Computed values

Calculations on the perovskite phase of SrTiO3 ((111) film clamped to the lattice of SrIrO3, space group Cc, pseudocubic axes a ≤ b ≤ c, single domain at 0 K and fixed strain) with r²SCAN+rVV10 with PBEsol's Born charges and ε∞ (remark: this method missed its lab check; a very soft mode makes the permittivity uncertain normal to the film; functionals disagree over twofold along one direction; functionals disagree on how polar it is; the cell is polar, so this may be a frozen ferroelectric's response; omits the quantum motion that keeps real SrTiO3 non-polar) yield a smallest principal component of the static permittivity tensor of 120, a second-largest principal static dielectric constant of 202 and a maximum principal static relative permittivity of 414.

Calculations on (La, F) co-doped rutile TiO2 with 1 La replacing Ti and 1 F replacing O in 16 formula units (lowest-energy ordering found, stress-free Cm structure, ideal rutile setting with a ≤ b, clamped single-domain response at 0 K) with r²SCAN+rVV10 with PBEsol's Born charges and ε∞ (remark: this method missed its lab check; the rutile cell is partly reconstructed; the rutile cell can't hold a distortion that may lower it; the cell is polar, so this may be a frozen ferroelectric's response; undoped rutile TiO2 comes out much too soft) yield a smallest principal component of the static permittivity tensor of 48.1, a second-largest principal static dielectric constant of 212 and a maximum principal static relative permittivity of 245.

With DFT-LDA, we obtain for perovskite BaTiO3 (stress-free, space group R3m, pseudocubic axes a ≤ b ≤ c, single domain at 0 K and fixed strain) (remark: the same calculation in r2SCAN+rVV10 missed its lab check; the cell is polar, so this may be a frozen ferroelectric's response) a smallest principal component of the static permittivity tensor of 53.8, a second-largest principal static dielectric constant of 107 and a maximum principal static relative permittivity of 108.

Calculations on rutile TiO2 with 1 Ba_Ti and 2 H_i per 8-f.u. cell (lowest-energy ordering found, stress-free Cm structure, ideal rutile setting with a ≤ b, clamped single-domain response at 0 K) with DFT (PBEsol) (remark: the same calculation in r2SCAN+rVV10 missed its lab check; the rutile cell is partly reconstructed; undoped rutile TiO2 comes out much too soft) yield a smallest principal component of the static permittivity tensor of 14.8, a second-largest principal static dielectric constant of 35.0 and a maximum principal static relative permittivity of 58.9.

Calculations on Ca-alloyed SrTiO3 perovskite with 4 Ca on the Sr sublattice per 8 formula units (one quasi-random cell, (001) film clamped to the lattice of SrMoO3, space group Pm, pseudocubic axes a ≤ b, single domain at 0 K and fixed strain) with r²SCAN+rVV10 with PBEsol's Born charges and ε∞ (remark: this method missed its lab check; the perovskite cell's tilts and polarity may come from its cation order; for one orientation of the dopants; the cell is polar, so this may be a frozen ferroelectric's response; omits the quantum motion that keeps real SrTiO3 non-polar) yield a smallest principal component of the static permittivity tensor of 27.1, a second-largest principal static dielectric constant of 55.9 and a maximum principal static relative permittivity of 74.7.

Calculations on Zr-substituted rutile TiO2 (5 Zr_Ti per 8-f.u. cell) (one quasi-random cell, stress-free, space group Imm2, the ideal rutile cell's axes a ≤ b, single domain at 0 K and fixed strain) with DFT-LDA (remark: the same calculation in r2SCAN+rVV10 missed its lab check; the cell is polar, so this may be a frozen ferroelectric's response; undoped rutile TiO2 comes out much too soft) yield a smallest principal component of the static permittivity tensor of 38.7, a second-largest principal static dielectric constant of 52.7 and a maximum principal static relative permittivity of 54.3.

With DFT (PBEsol), we obtain for a SrTiO3/LaScO3 superlattice (perovskite structure, (110) orientation) (1 and 1 cation planes in turn, stress-free, space group P21, pseudocubic axes a ≤ b, single domain at 0 K and fixed strain) (remark: the same calculation in r2SCAN+rVV10 missed its lab check; the cell is polar, so this may be a frozen ferroelectric's response; omits the quantum motion that keeps real SrTiO3 non-polar) a smallest principal component of the static permittivity tensor of 33.5, a second-largest principal static dielectric constant of 43.4 and a maximum principal static relative permittivity of 56.2.

Calculations on perovskite SrZrO3 ((001) film at -2% biaxial strain, space group P21/m, pseudocubic axes a ≤ b, single domain at 0 K and fixed strain) with DFT (PBEsol) (remark: not checked against measurements) yield a smallest principal component of the static permittivity tensor of 27.5, a second-largest principal static dielectric constant of 31.7 and a maximum principal static relative permittivity of 47.3.